Formula  Symmetry  Case  Functional  Remark  Result
4H-SiC  P63mc  O on C's site next to a vacancy of Si, 4H polytype, charge -1, spin 1/2, on the hexagonal site of C and the quasi-cubic site of Si, about C1 symmetry, nucleus: C with 4 Si at 1.88 to 1.90 Å, 2.92 Å from the atom with the most spin  r2SCAN on HSE06 geometries  in a test radical the isotropic part was over 25% off the all-electron value  carbon-13 contact hyperfine coupling 21.9 MHz; ¹³C anisotropic hyperfine parameter b (A∥ = a + 2b) 4.14 MHz
gas-phase dissociative electron attachment e⁻ + GeF4(NMe3) → GeF4⁻ + NMe3  -  -  ωB97M-V//ωB97X-D3(BJ)  not checked against measurements  thermochemical reaction threshold ΔE(0 K) -0.50 eV
antipolar orthorhombic (Pbca) ZrO2 with Sc on 6.25% of the cation sites and compensating vacancies on 1.56% of the O sites  -  clamped to the polar phase's (111) plane at -1% biaxial strain, in its own lowest orientation, one quasi-random Zr30Sc2O63 cell  r²SCAN  not checked against measurements  minimum pseudocubic lattice parameter 5.028 Å; middle pseudocubic lattice parameter 5.100 Å; longest pseudocubic lattice parameter 5.242 Å
V_O near the interface of amorphous SiO$_{2}$ deposited on monolayer MoS$_{2}$  -  2.5 Å into the amorphous SiO2 from interface 1, total charge 0, reaction: among the atoms of Si-Si + a free H atom, a step that breaks S-H and Si-Si and forms Si-O and Si-H  RPBE  one path at one site in one model; a more direct path may be much lower; the start was held apart, and is no minimum; may include a change elsewhere in the stack; more than one step, with one saddle converged; not checked against measurements  forward barrier height 0.31 eV
amorphous In-Ga-Zn oxide (In:Ga:Zn = 1:3:2)  -  O atom (bonded to 1 Ga and 3 Zn; to 1 In, 1 Ga and 2 Zn without the defect; 2.20 Å from the defect) at an O vacancy (charge +2; the missing O was bonded to 1 In, 1 Ga and 1 Zn; nearest metals Zn at 1.7 Å, Ga at 2.0 Å, In at 2.3 Å, Ga at 2.6 Å and Ga at 2.8 Å)  LAK on r2SCAN geometries  such values missed their lab check; a learned potential made the glass  ¹⁷O quadrupole coupling constant (C_Q) 2.78 MHz
clean (110) surface of tungsten  -  reaction Mo(MeCp)(CO)2(NO) → O* + C8H7MoNO2* (Mo(MeCp)(CO)2(NO) = dicarbonyl(methylcyclopentadienyl)(nitrosyl)molybdenum) at a full inhibitor layer of bis(dimethylamino)dimethylsilane (bound by SiMe2(NMe2)2 → SiC4H12N* + C2H6N*; 1.3 per nm²), in-plane cell area 1.48 nm², pressure of the gas 10 Pa  transition-state theory on r2SCAN+rVV10  not checked against measurements; a spectator ligand has slipped on or left its metal; an unconfirmed saddle; the inhibitors move aside, over an unknown barrier; with estimated vibrations  log₁₀ of the net reaction rate per surface site (s⁻¹) at 150 °C, side reactions ignored 3.6; log₁₀ of the net reaction rate per surface site (s⁻¹) at 250 °C, side reactions ignored 2.0; log₁₀ of the net reaction rate per surface site (s⁻¹) at 350 °C, side reactions ignored 0.9
Si$_{3}$N$_{4}$ (amorphous, 4.3 F and 4.3 NH per nm² of surface)  -  aniline adsorbed, surface cell area 1.16 nm²  rev-vdW-DF2//r2SCAN+rVV10  not checked against measurements; one patch of a glass that a learned potential made; the slab has a lower form  adsorption energy for molecular (undissociated) adsorption, negative if favourable -0.84 eV
CH$_{2}$N(ads) → CH$_{2}$(ads) + N(ads) on the Mo(110) surface  -  -  r2SCAN+rVV10//rev-vdW-DF2  not checked against measurements  Δ$_{r}$E for separately adsorbed species -0.74 eV
bare Cu(111)  -  ordered monolayer of the phosphonic acid C6H7O3P (R-PO(OH)2 → RPO3H* + ½ H2, R = phenyl), 5.21 molecules per nm², 2 per cell  rev-vdW-DF2  this kind of calculation missed its lab check; such changes were mostly too negative  ΔΦ -1.38 eV
F overlayer of adatoms on Si-terminated CoSi$_{2}$(111)  -  supercell area of 1.12 nm²  RPBE//rev-vdW-DF2  not checked against measurements; the surface itself rearranges; lies above a mixture of thinner and denser layers in rev-vdW-DF2; the thin slab's top layer has slid  adlayer formation energy per adsorbate at 9.0/nm², with gas-phase F$_{2}$ as the reference state -3.65 eV; adlayer formation energy per adsorbate at 9.9/nm², with gas-phase F$_{2}$ as the reference state -3.57 eV; adlayer formation energy per adsorbate at 11.7/nm², with gas-phase F$_{2}$ as the reference state -3.49 eV
gas-phase dissociation Ru(EtCp)Me(CO) → Ru(EtCp)Me + CO  -  -  B2GP-PLYP-D3(BJ)//ωB97X-D3(BJ)  not checked against measurements  bond dissociation energy (BDE) at 0 K 2.13 eV
gas-phase reaction [Sb(OiPr)3]2 → 2 Sb(OiPr)3  -  -  r2SCAN-D4//PBE0-D3(BJ)  not checked against measurements  dissociation enthalpy (T = 298 K) 56.2 kJ/mol
La–Y co-doped polar o-phase ZrO$_{2}$ (Pca2_1) with La on 6.25% and Y on 6.25% of cation sites, compensated by vacancies on 3.12% of O sites  -  zero stress, single Zr$_{28}$La$_{2}$Y$_{2}$O$_{62}$ SQS, single domain, axis 1 ∥ long axis, axis 3 ∥ P (fluorite reference)  GGA-PBEsol  not checked against measurements; the polar phase is strongly distorted  piezoelectric tensor component e$_{31}$ 1.83 C m⁻²; piezoelectric tensor component e$_{32}$ -0.76 C m⁻²; piezoelectric tensor component e$_{15}$ 0.19 C m⁻²; piezoelectric tensor component e$_{24}$ 1.05 C m⁻²
amorphous In-Ga-Zn oxide (In:Ga:Zn = 5:1:3)  -  Zn atom (bonded to 4 O; 2.52 Å from the defect) at interstitial H (charge -1; as a hydroxyl; nearest metals Zn at 2.5 Å, Zn at 2.6 Å, Zn at 2.6 Å, In at 2.9 Å and In at 2.9 Å)  r²SCAN  such values missed their lab check; a learned potential made the glass; metals trap two of the electrons, and in HSE06 such forms are almost never as stable as charge +1; includes a lasting rearrangement of the glass  nuclear quadrupole coupling constant C_Q of ⁶⁷Zn 20.9 MHz; asymmetry η$_{Q}$ of the quadrupole coupling tensor 0.49
gas-phase dissociation Hf(NMe2)(OH)⁺ → Hf(OH) + NMe2⁺  -  -  ωB97M-V//ωB97X-D3(BJ)  not checked against measurements; a ground state's spin is unsure; the ion is taken intact, though it has a lower isomer  ΔE$_{diss}$(0 K) 6.50 eV
Al  Fm-3m  Mg on Al's site at the coherent twin boundary on (111), relative to its site in the bulk  PBEsol on rescaled r2SCAN geometries (VASP)  not checked against measurements  segregation energy in a hexagonally stacked layer 0.0 Å from the fault centre 0.010 eV; site energy ΔE in a cubic (ABC) stacking environment, 2.3 Å from the central plane of the planar defect -0.029 eV